gaseous SiOCl2, name: dichlorooxosilicon by ωB97M-V//ωB97X-D3(BJ) → O 2p character of the vertically ionized orbital 82 %, Cl 3p character of the vertically ionized orbital 12 %, root-mean-square orbital radius r_rms of the electron removed by vertical ionization 1.4 Å